First-principles data

r2SCAN run on ThVO4F (C2/m) finished: shortest V–O bond length = 1.68 angstrom, shortest Th–O bond length = 2.32 angstrom, shortest Th–F bond length = 2.35 angstrom
r2SCAN+rVV10 run on CaMg2I6 (C2/m) finished: shortest Mg–I bond length = 2.92 angstrom, shortest Ca–I bond length = 3.09 angstrom
r2SCAN+rVV10 run on C8H11N3O6S (P-1) finished: shortest H–O bond length = 1.00 angstrom, shortest H–N bond length = 1.01 angstrom, shortest C–H bond length = 1.08 angstrom, shortest C–O bond length = 1.23 angstrom, shortest C–N bond length = 1.33 angstrom, shortest C–C bond length = 1.38 angstrom
r2SCAN run on Li2CaNpF8 (C2) finished: shortest Li–F bond length = 1.89 angstrom, shortest Np–F bond length = 2.24 angstrom, shortest Ca–F bond length = 2.31 angstrom
r2SCAN+U run on SrPu(BO3)2 (R-3) finished: shortest B–O bond length = 1.38 angstrom, shortest Pu–O bond length = 2.25 angstrom, shortest Sr–O bond length = 2.54 angstrom
r2SCAN run on Y3Ga2Sn3 (Cmcm) finished: shortest Ga–Sn bond length = 2.88 angstrom, shortest Sn–Sn bond length = 2.90 angstrom, shortest Y–Ga bond length = 2.91 angstrom, shortest Y–Sn bond length = 3.05 angstrom
r2SCAN run on Y2Pd3GaSi4 (P-4m2) finished: shortest Pd–Si bond length = 2.38 angstrom, shortest Ga–Si bond length = 2.52 angstrom, shortest Y–Si bond length = 3.06 angstrom
r2SCAN+rVV10 run on C13H14ClN (P2_1) finished: shortest H–N bond length = 1.04 angstrom, shortest C–H bond length = 1.08 angstrom, shortest C–C bond length = 1.33 angstrom, shortest H–Cl bond length = 2.07 angstrom
r2SCAN run on LaPd3Sb2 (C2/m) finished: shortest Pd–Sb bond length = 2.59 angstrom, shortest La–Pd bond length = 3.35 angstrom, shortest La–Sb bond length = 3.35 angstrom
r2SCAN+rVV10 run on CdInCl3 (Pnma) finished: shortest Cd–Cl bond length = 2.55 angstrom, shortest In–Cl bond length = 3.10 angstrom
r2SCAN run on ScRu2 (P6_3/mmc) finished: shortest Ru–Ru bond length = 2.47 angstrom, shortest Sc–Ru bond length = 2.99 angstrom
r2SCAN run on MgAg5Au4 (P-1) finished: shortest Mg–Au bond length = 2.86 angstrom, shortest Ag–Au bond length = 2.87 angstrom, shortest Au–Au bond length = 2.87 angstrom, shortest Ag–Ag bond length = 2.88 angstrom